Calculated properties

| Compound | Space group | System | Theory | Result |
|---|---|---|---|---|
| Ag₂SrAs₂O₇ | P1, no. 1 | - | r²SCAN | formation energy per atom -1.44 eV/atom |
| Cu4AuPO4 | P-1 | - | r2SCAN+rVV10 | atomic volume 11.7 Å³/atom |
| calcium bismuth iron oxide (CaBiFeO₄) | Pca2₁, no. 29 | - | r2SCAN+U | formation energy per atom -2.03 eV/atom |
| copper ruthenium oxide (CuRuO₅) | Cmcm, no. 63 | - | r2SCAN+rVV10 | crystallographic density D_x 5.20 g/cm^3; energy above the convex hull of competing phases 303 meV/atom; cohesion energy 4.08 eV/atom |
| zinc gallium hafnium sulfide (ZnGa₂HfS₆) | C2/m, no. 12 | - | r2SCAN+rVV10 | atomic volume 21.7 Å³/atom |
| lead iron oxide (PbFe₂O₄) | P1, no. 1 | - | HSEsol | formation energy per atom -1.53 eV/atom |
| ordered BiSbTe₀.₅Se₂.₅ | P1̄, no. 2 | - | r2SCAN+rVV10 | net magnetization 0.00 μB/atom |
| chromium manganese silicide (Cr₇MnSi₁₆) | P4/mmm, no. 123 | - | r²SCAN | net magnetization 0.00 μB/atom |
| La2AlWN5 | P212121 | - | r²SCAN | crystallographic density D_x 6.74 g/cm^3; energy above the convex hull of competing phases 131 meV/atom; cohesion energy 6.15 eV/atom |
| scandium zirconium tantalum nitride (Sc₂ZrTaN₅) | Cmcm, no. 63 | - | r²SCAN | formation energy per atom -1.78 eV/atom |
| TiNaSi₂O₆ pyroxene | C2/c, no. 15 | - | HSE | calculated minimum vertical gap between the valence and conduction bands 2.81 eV |
| titanium chromium indium germanide (Ti₄Cr₂InGe) | P4̄m2, no. 115 | double counting: fixed, bands: pbesol, kelvin: 600 | PBEsol+DMFT at 600 K with a fixed double counting | percentage of magnetic-ion-derived states at the poorer edge of the DMFT gap E_g, reported as 0 if E_g is zero or set by a wide band 0.00 % |
| Nb5Co4Ge | P4/mmm | - | r²SCAN | crystallographic density D_x 8.53 g/cm^3; energy above the convex hull of competing phases 140 meV/atom; cohesion energy 5.60 eV/atom; N(E_F) 0.44 per eV per atom |
| yttrium manganese telluride (Y₂MnTe₄) | Fd3̄m, no. 227 | - | r2SCAN+rVV10 | crystallographic density D_x 5.19 g/cm^3; cohesion energy 4.50 eV/atom |
| gold vanadium oxide (AuV₃O₆) | Pm, no. 6 | - | r2SCAN+U | crystallographic density D_x 6.30 g/cm^3; energy above the convex hull of competing phases 187 meV/atom; N(E_F) 0.07 per eV per atom |
| K4AgCuSiF12 | P2/m | - | r2SCAN+U+rVV10 | elastic shear modulus 13 GPa; modulus of elasticity in tension 36 GPa |
| aluminum hafnium nitride (Al₂Hf₃N₅) | I4/mmm, no. 139 | - | r²SCAN | crystallographic density D_x 10.32 g/cm^3; energy above the convex hull of competing phases 305 meV/atom; cohesion energy 6.52 eV/atom; N(E_F) 0.14 per eV per atom |
| alpha-MgH₂ | P4₂/mnm, no. 136 | - | HSE | calculated minimum vertical gap between the valence and conduction bands 5.79 eV |
| TiFe3Co4 | P4/mmm | - | r²SCAN | net magnetization 1.89 μB/atom |
| chromium boride (CrB₂) | R3̄m, no. 166 | - | r²SCAN | net magnetization 0.00 μB/atom |
| intermetallic Co₄Rh₅Pt | P3̄m1, no. 164 | - | r²SCAN | atomic volume 12.9 Å³/atom |
| strontium iridium germanide (SrIr₅Ge₃) | P6₃/m, no. 176 | - | r²SCAN | calculated band-gap energy 0.00 eV |
| bismuth beryllium chloride (Bi₂Be₃Cl₁₂) | Amm2, no. 38 | (001) slab | r2SCAN+rVV10 | surface energy 0.07 J m⁻² |
| CrS2 | C2/m | - | r2SCAN+rVV10 | formation energy per atom -0.86 eV/atom |